Calculated properties

When In-doped 4H-SiC (P6₃mc, 3.0×10²¹ cm⁻³, 6.25% of C sites substituted) (neutral dopants periodically arranged on hexagonal sites (4 Si neighbors, symmetry 3m), undoped lattice constants from r2SCAN, SOC omitted) is calculated with HSE06 on r2SCAN geometries (remark: not checked against measurements; another form is close in energy, and other methods may prefer it), the theoretical mean energy of the third-lowest minority-spin impurity band in the gap (above the valence band edge) is 2.98 eV, the theoretical bottom of the third-lowest minority-spin impurity band in the gap (above the valence band edge) is 2.53 eV, the theoretical top of the third-lowest minority-spin impurity band in the gap (above the valence band edge) is 3.66 eV, the filling of the third-lowest minority-spin impurity band in the gap is 22 %, the share on In of the third-lowest minority-spin impurity band in the gap is 30 % and the share on In's neighbors of the third-lowest minority-spin impurity band in the gap is 27 %.